Simulation summary

Within HSE06 ΔSCF, an O atom (bonded to 1 H at 0.97 Å, 1 Al at 1.88 Å and 1 Zn at 1.92 Å; bonded to the added H; 0.3 Å into the amorphous Al2O3 from the interface) at an O vacancy with added 2 H (charge +4; 0.3 Å into the amorphous InGaZn4O7 from the interface) in a stack of a-Al2O3/a-InGaZn4O7 stack (remark: atoms' shifts narrowly missed their lab check; one small model of the interface; includes a wider rearrangement of the stack; atoms move off their sites; the passivant doesn't stay bonded at the defect) is found to have a core-level O 1s binding-energy shift (relative to the same atom without the defect) of 2.92 eV.
An O atom (bonded to 1 Si at 1.60 Å and 1 Al at 1.73 Å with an angle of 109°; 4.7 Å from the defect's centre; 0.5 Å into the amorphous Al2O3 from the interface) at an O vacancy (charge 0; 1.7 Å into the amorphous SiO2 from the interface) in a stack of a-Al2O3/a-SiO2 stack was studied in PBEsol ΔSCF on HSE06 geometries (remark: atoms' shifts narrowly missed their lab check; one small model of the interface), where its core-level O 1s binding-energy shift (relative to the same atom without the defect) equals 0.03 eV, its initial-state part of the O 1s shift (relative to the same atom without the defect) equals 0.03 eV and its final-state (screening) part of the O 1s shift (relative to the same atom without the defect) equals 0.00 eV.
Within HSE06 ΔSCF on r2SCAN geometries, an O atom (neighbours Ga at 1.93 Å (which has 4 O), Ga at 1.96 Å (4 O), Zn at 2.14 Å (4 O), In at 2.41 Å (5 O); 3.15 Å from the defect) at an O vacancy holding two H (charge 0; as two H on metals; the missing O was bonded to 2 In and 2 Zn; nearest metals Zn at 2.1 Å, In at 2.2 Å, Zn at 2.6 Å, In at 3.2 Å and Ga at 3.4 Å) in amorphous InGaZnO4 with a low mass density of 5.24 g cm⁻³ (remark: not checked against measurements; a learned potential made the glass; includes a lasting rearrangement of the glass) is found to have a core-level O 1s binding-energy shift (relative to its element's mean in the defect-free film) of 0.85 eV.
An O atom (neighbours In at 2.15 Å (which has 5 O), In at 2.17 Å (6 O), In at 2.18 Å (6 O), In at 2.45 Å (6 O)) in amorphous In-Ga-Zn oxide (In:Ga:Zn = 2:1:1) (defect-free, quenched sample 4) was studied in HSE06 ΔSCF on r2SCAN geometries (remark: not checked against measurements; a learned potential made the glass), where its core-level O 1s binding-energy shift (relative to its element's mean in the defect-free film) equals -0.56 eV.
Within HSE06 ΔSCF, an O atom (bonded to 1 Si at 1.67 Å and 2 Al at 1.79 to 2.00 Å; 3.0 Å into the amorphous Al2SiO5 from the interface at the N face (000-1) of GaN) in a stack of Al2SiO5/GaN(0001) stack (remark: atoms' shifts narrowly missed their lab check; one small model of the interface) is found to have a core-level O 1s binding-energy shift (relative to the mean line inside the amorphous Al2SiO5) of 0.05 eV.
Br substituting for O in cubic In2O3 (charge +1, atom: O with 4 In at 2.07 to 2.24 Å, 4.4 Å from the defect) was studied in r2SCAN ΔSCF (remark: such values missed their lab check), where its core-level O 1s binding-energy shift (relative to the perfect crystal) equals 0.68 eV, its initial-state part of the O 1s shift (relative to the perfect crystal) equals 0.61 eV and its final-state (screening) part of the O 1s shift (relative to the perfect crystal) equals 0.07 eV.
Within HSE06 ΔSCF on r2SCAN+rVV10 geometries, an O atom (bonded to C, and to Hf of the surface) of intact adsorbed MeCHO on hydroxylated monoclinic HfO2(-111) surface (2.3 terminal OH/nm², 2.3 bridging OH/nm²) (coverage = 0.76/nm2) (remark: not checked against measurements; a bond of the surface opens) is found to have a core-level O 1s binding-energy shift (relative to O bonded to C in gaseous MeCHO) of -2.80 eV.
Within PBEsol ΔSCF on r2SCAN geometries, H at an interstitial site complexed with O substituting for P in zinc-blende InP in F-43m, No. 216 (charge +2, atom: O with 1 H at 0.98 Å and 2 In at 2.29 Å, part of the defect) (remark: such values missed their lab check; one k-point can split like atoms by about 0.3 eV) is found to have a core-level O 1s binding-energy shift (relative to O on P's site at charge +1) of 1.28 eV.
An O atom (in C3H5O2; bonded to C, and to Si of the surface) of reacted EtCOOH (split into C3H5O2 (on Si) and H (on O)) on surface of dried amorphous SiO2, with exposed Si atoms under strain and 1.4 free OH per square nanometre (coverage = 0.69/nm2) was studied in HSE06 ΔSCF on r2SCAN+rVV10 geometries (remark: not checked against measurements; one small patch, and a learned potential made the glass; the surface is metastable, as it has a lower form; other products may be lower), where its core-level O 1s binding-energy shift (relative to O bonded to C in gaseous EtCOOH) equals 1.03 eV.
Within PBEsol ΔSCF on HSE06 geometries, an O atom (bonded to 3 Hf at 2.08 to 2.16 Å; 4.3 Å into the amorphous HfO2 from the SiO2/HfO2 interface nearest the channel's upper face) in a stack of HfO2/SiO2 on Si0.75Ge0.25(001) strained to Si (remark: atoms' shifts narrowly missed their lab check; one small model of the interface; the alloy is an ordered stand-in; a final state kept from drawing electrons into an empty level; includes this model's interface dipole) is found to have a core-level O 1s binding-energy shift (relative to the mean line inside the amorphous SiO2 on the channel's upper face) of -1.58 eV, an initial-state part of the O 1s shift (relative to the mean line inside the amorphous SiO2 on the channel's upper face) of -0.24 eV and a final-state (screening) part of the O 1s shift (relative to the mean line inside the amorphous SiO2 on the channel's upper face) of -1.34 eV.
An O atom (bonded to 3 Hf at 2.11 to 2.13 Å; 2.7 Å from the defect's centre; 4.3 Å into the amorphous HfO2 from the electrode's outer plane) at H on O's site (2.1 Å into the amorphous HfO2 from the electrode's outer plane) in a stack of TiN(001)/a-HfO2/a-SiO2/TiN(001) with 1.7 nm⁻² of excess O was studied in r2SCAN ΔSCF (remark: atoms' shifts narrowly missed their lab check; one small model of the interface), where its core-level O 1s binding-energy shift (relative to the same atom without the defect) equals 0.12 eV.
An O atom (bonded to 3 Ir of the surface) of reacted N2O (split into N2 (on Ir) and O (on Ir)) on clean Ir(111) surface (coverage = 0.98/nm2) was studied in PBEsol ΔSCF on r2SCAN+rVV10 geometries (remark: not checked against measurements; other products may be lower), where its core-level O 1s binding-energy shift (relative to O bonded to N in gaseous N2O, after adding the adsorbate-free surface's work function) equals -5.68 eV.
Sn on Ga's site next to interstitial O in β-Ga2O3 in C2/m (charge -1, on the O site with 3 Ga at 1.84 to 1.94 Å and the Ga site with 6 O at 1.94 to 2.07 Å, atom: O with 2 Ga at 1.95 to 2.00 Å, 1 Sn at 2.07 Å and 3 O at 2.36 to 2.54 Å, part of the defect) was studied in r2SCAN ΔSCF (remark: such values missed their lab check), where its core-level O 1s binding-energy shift (relative to the mean over O's sites in the perfect crystal) equals -1.71 eV, its initial-state part of the O 1s shift (relative to the mean over O's sites in the perfect crystal) equals -1.45 eV and its final-state (screening) part of the O 1s shift (relative to the mean over O's sites in the perfect crystal) equals -0.26 eV.
An O atom (in CO; bonded to C) of reacted Mo(CO)6 (split into C5MoO5 (on Ge) and CO (on Ge)) on bare Ge(100), with buckled dimers (p(2×2)) (coverage 0.78 per nm²) was studied in HSE06 ΔSCF on r2SCAN+rVV10 geometries (remark: not checked against measurements; other products may be lower; less sure, as electrons probably drifted into a level that the hole pulls down), where its core-level O 1s binding-energy shift (relative to O bonded to C in gaseous hexacarbonylmolybdenum) equals -1.29 eV.
Within LAK ΔSCF on r2SCAN geometries, an O atom (of a hydroxyl; neighbours Ga at 2.04 Å (which has 5 O), In at 2.09 Å (6 O); H at 0.982 Å; 0.98 Å from the defect) at interstitial H (charge +1; as a hydroxyl; nearest metals In at 2.7 Å, Ga at 2.7 Å, In at 2.7 Å, Ga at 2.8 Å and In at 2.9 Å) in amorphous indium-gallium oxide (1:1 In:Ga) (remark: a learned potential made the glass; includes a lasting rearrangement of the glass; without the cell's charged background, about 0.2 eV higher per unit of positive charge) is found to have a core-level O 1s binding-energy shift (relative to its element's mean in the defect-free film) of 0.66 eV.
Within PBEsol ΔSCF on HSE06 geometries, an O atom (bonded to 3 Al at 1.75 to 1.87 Å; 1.9 Å into the amorphous Al2O3 from the interface) in a stack of Al2O3/GaAs(001) stack (Ga-terminated substrate) (remark: atoms' shifts narrowly missed their lab check; one small model of the interface) is found to have a core-level O 1s binding-energy shift (relative to the mean line inside the amorphous Al2O3) of 0.36 eV, an initial-state part of the O 1s shift (relative to the mean line inside the amorphous Al2O3) of 0.44 eV and a final-state (screening) part of the O 1s shift (relative to the mean line inside the amorphous Al2O3) of -0.08 eV.
Within r2SCAN ΔSCF, an O atom (neighbours Zn at 2.01 Å (which has 5 O), In at 2.12 Å (6 O), In at 2.17 Å (6 O), In at 2.23 Å (5 O); 2.52 Å from the defect) at an O vacancy holding two H (charge 0; as two H on metals; the missing O was bonded to 1 In, 1 Ga and 1 Zn; nearest metals Zn at 1.9 Å, Ga at 1.9 Å, In at 2.3 Å, Zn at 3.4 Å and Zn at 3.5 Å) in amorphous indium gallium zinc oxide with an atomic ratio of In:Ga:Zn = 5:1:6 (remark: not checked against measurements; a learned potential made the glass) is found to have a core-level O 1s binding-energy shift (relative to its element's mean in the defect-free film) of -0.39 eV.
An O atom (bonded to 2 Si at 1.67 to 1.72 Å and 1 In at 2.28 Å; 4.9 Å from the defect's centre; 1.8 Å into the amorphous SiO2 from the interface) at an O vacancy (charge +2; 0.4 Å into the amorphous SiO2 from the interface) in a stack of amorphous InGaZnO4 capped with amorphous SiO2 (model no. 2) was studied in HSE06 ΔSCF (remark: atoms' shifts narrowly missed their lab check; one small model of the interface; includes a wider rearrangement of the stack; includes this model's interface dipole), where its core-level O 1s binding-energy shift (relative to the mean line inside the amorphous InGaZnO4 without the defect) equals 3.15 eV.
An O atom (neighbours Ga at 1.90 Å (which has 3 O), Ga at 1.90 Å (4 O), Zn at 2.01 Å (4 O); 2.37 Å from the defect) at an O vacancy (charge 0; the missing O was bonded to 1 Ga and 3 Zn; nearest metals Zn at 2.1 Å, Zn at 2.1 Å, Zn at 2.5 Å, Ga at 2.6 Å and Ga at 3.1 Å) in amorphous indium gallium zinc oxide with an atomic ratio of In:Ga:Zn = 1:3:6 was studied in r2SCAN ΔSCF (remark: not checked against measurements; a learned potential made the glass), where its core-level O 1s binding-energy shift (relative to its element's mean in the defect-free film) equals 0.43 eV.
Within r2SCAN ΔSCF, an O atom (of a hydroxyl; neighbours In at 2.15 Å (which has 6 O), In at 2.27 Å (5 O), In at 2.48 Å (6 O); H at 0.969 Å; 0.97 Å from the defect) at interstitial H (charge -1; as a hydroxyl; nearest metals In at 2.6 Å, Ga at 2.7 Å, In at 2.7 Å, In at 2.7 Å and In at 2.8 Å) in amorphous indium gallium zinc oxide with an atomic ratio of In:Ga:Zn = 10:1:1 (remark: a learned potential made the glass; it may ionize in a larger cell; metals trap two of the electrons, and in HSE06 such forms are almost never as stable as charge +1; without the cell's charged background, about 0.2 eV higher per unit of positive charge) is found to have a core-level O 1s binding-energy shift (relative to its element's mean in the defect-free film) of 1.72 eV.
An O atom (neighbours Ga at 1.82 Å (which has 4 O), Ga at 1.91 Å (4 O), Ga at 2.06 Å (6 O); 2.67 Å from the defect) at an O vacancy (charge 0; the missing O was bonded to 3 Ga; nearest metals Ga at 1.6 Å, Ga at 1.6 Å, Ga at 2.3 Å, Ga at 3.3 Å and Ga at 3.7 Å) in amorphous Ga-Zn oxide (Ga:Zn = 5:1) was studied in HSE06 ΔSCF on r2SCAN geometries (remark: not checked against measurements; a learned potential made the glass), where its core-level O 1s binding-energy shift (relative to its element's mean in the defect-free film) equals -0.10 eV.
An O atom (bonded to 1 H at 0.96 Å, 1 Si at 1.67 Å and 1 Zr at 2.32 Å; bonded to the added H; 0.9 Å into the amorphous SiO2 from the interface) at interstitial H (charge +1; 1.4 Å into the amorphous SiO2 from the interface) in a stack of o-phase Hf0.5Zr0.5O2(100) on an amorphous SiO2 layer was studied in r2SCAN ΔSCF on HSE06 geometries (remark: atoms' shifts narrowly missed their lab check; one small model of the interface; the alloy is an ordered stand-in; includes this model's interface dipole), where its core-level O 1s binding-energy shift (relative to the mean line inside the orthorhombic Hf0.5Zr0.5O2 without the defect) equals 2.99 eV.
An O atom (of a hydroxyl; neighbours Ga at 1.90 Å (which has 5 O), Zn at 1.96 Å (4 O); H at 0.981 Å; 0.98 Å from the defect) at interstitial H (charge -1; as a hydroxyl; nearest metals Zn at 2.4 Å, Ga at 2.5 Å, Zn at 3.0 Å, In at 3.2 Å and Ga at 3.3 Å) in amorphous indium gallium zinc oxide with an atomic ratio of In:Ga:Zn = 4:2:3 was studied in r2SCAN ΔSCF (remark: a learned potential made the glass; it may ionize in a larger cell; metals trap two of the electrons, and in HSE06 such forms are almost never as stable as charge +1; includes a lasting rearrangement of the glass; without the cell's charged background, about 0.2 eV higher per unit of positive charge), where its core-level O 1s binding-energy shift (relative to its element's mean in the defect-free film) equals 1.48 eV.
Within LAK ΔSCF on r2SCAN geometries, an O atom (of a hydroxyl; neighbours Ga at 1.91 Å (which has 5 O), Zn at 1.97 Å (3 O); H at 0.970 Å; 0.97 Å from the defect) at interstitial H (charge -1; as a hydroxyl; nearest metals Ga at 2.4 Å, Zn at 2.4 Å, Zn at 2.7 Å, Zn at 3.1 Å and Zn at 3.2 Å) in amorphous gallium-zinc oxide (1:1 Ga:Zn) (remark: a learned potential made the glass; metals trap two of the electrons, and in HSE06 such forms are almost never as stable as charge +1; includes a lasting rearrangement of the glass; without the cell's charged background, about 0.2 eV higher per unit of positive charge) is found to have a core-level O 1s binding-energy shift (relative to its element's mean in the defect-free film) of 1.32 eV.